| Formula | Case | Theory | Remark | Built-in potential Vbi (n-type Schottky barrier at the top electrode minus that at the bottom, at D = 0) [V] |
|---|---|---|---|---|
| a shorted capacitor of polar (Pca21) Hf0.5Zr0.5O2 (001) between Mo(110) electrodes | 8 cation planes thick, ordered alloy, bcc Mo strained to fit the film, abrupt single-domain model, polarization counted from cubic fluorite, with 1/2 O removed for each outermost cation at its top interface | r²SCAN+rVV10 | not checked against measurements; such voltages were far off in lab checks, mostly with the wrong sign | -0.31 |